rev-vdW-DF2 gives CH3NH2(ads) → CH3(ads) + NH2(ads) on Ru(0001) (remark: not checked against measurements) a ΔE_rxn (species adsorbed separately) of -0.43 eV.